First-principles data

- Si [Fd-3m], Si-site Ag impurity at the Frank partial bounding an extrinsic stacking fault, Burgers vector 1/3⟨111⟩, line along ⟨110⟩, fault plane (111), core structure: 5/7 ring, with every atom fourfold, one defect per 15.4 Å of line: r²SCAN (remark: not checked against measurements) charge transition level ε(+1/0) in the bulk, relative to the VBM 0.08 eV, charge transition level ε(0/-1) in the bulk, relative to the VBM 0.55 eV
- SiC [P63mc], Ga substituting for Si at the C-core vacancy-type Frank partial dislocation, 4H polytype, b = 1/4[0001], u = ⟨11-20⟩, stacking-fault plane (0001), lowest-energy core model found, linear defect density 1 per 12.3 Å: r²SCAN (remark: not checked against measurements) (+1/0) transition level above the bulk valence band maximum for the defect at the dislocation core 1.05 eV, (0/-1) transition level above the bulk valence band maximum for the defect at the dislocation core 1.26 eV, charge transition level ε(0/-1) in the bulk, relative to the VBM 0.13 eV